Pt2Fe3 (I4/mmm) / r²SCAN / formation energy -0.3 eV per atom
Al4FeTh (Pmma) / r²SCAN / formation energy -0.4 eV per atom